First-principles data

non-crystalline In–Ga–Zn oxide with [In]:[Ga]:[Zn] = 1:3:6, O atom (neighbours Zn at 1.90 Å (which has 3 O), Zn at 1.93 Å (3 O), Zn at 1.99 Å (4 O), Zn at 2.08 Å (4 O); H at 2.29 Å; 1.85 Å from the defect) at an O vacancy holding one H (charge 0; as H on metal; the missing O was bonded to 1 Ga and 3 Zn; nearest metals Zn at 1.6 Å, Zn at 1.7 Å, Zn at 1.8 Å, Zn at 3.5 Å and Zn at 3.5 Å)
functional: LAK on r²SCAN geometries
remark: a learned potential made the glass; this form is never the stable one in HSE06
s contribution to the local spin moment in the PAW sphere: 0.005 electrons
p-projected spin density integrated over the atomic PAW sphere: 0.104 electrons

Ruddlesden-Popper-type Sr<sub>2</sub>ZrO<sub>4</sub>, film orientation: (001), biaxial strain: -2%, space group: Pbca, axes: ideal Ruddlesden-Popper cell, a ≤ b
functional: DFT (LDA)
remark: the same calculation in r2SCAN+rVV10 missed its lab check; r2SCAN+rVV10 missed a lab check of how strain shifts anatase's soft mode
soft-mode frequency (E ∥ a): 87 cm-1
soft-mode frequency along the b axis: 87 cm-1
wavenumber of the soft transverse optical phonon polarised along c: 188 cm-1
ratio of the soft-mode dielectric strength to the ionic permittivity along a: 0.12
b-axis soft-mode contribution normalized to the b-axis ionic dielectric constant: 0.12
relative weight of the soft mode in the phonon part of the permittivity (E ∥ c): 0.24

isolated neutral O–In atom pair, lowest state found, referenced to the free atoms
functional: scalar-relativistic MP2
remark: not checked against measurements
interatomic potential energy U(r) at r = 1.1 Å: 35.67 eV
interatomic potential energy U(r) at r = 1.2 Å: 20.04 eV
interatomic potential energy U(r) at r = 1.3 Å: 10.01 eV
interatomic potential energy U(r) at r = 1.4 Å: 3.768 eV
interatomic potential energy U(r) at r = 1.5 Å: 0.109 eV
interatomic potential energy U(r) at r = 1.6 Å: -1.738 eV

amorphous In-Ga-Zn oxide (In:Ga:Zn = 2:1:1), Zn atom (neighbours O at 1.96, 2.00, 2.07, 2.14 and 2.15 Å; nearest metal In at 2.96 Å; 2.23 Å from the defect) at an O vacancy (charge +2; the missing O was bonded to 2 In, 1 Ga and 1 Zn; nearest metals Zn at 2.2 Å, Ga at 2.4 Å, In at 2.4 Å, In at 2.6 Å and Zn at 3.5 Å)
functional: r²SCAN ΔSCF
remark: not checked against measurements; a learned potential made the glass; without the cell's charged background, about 0.2 eV higher per unit of positive charge
Zn 2p XPS binding energy shift vs. the mean over Zn atoms in the defect-free film: 0.24 eV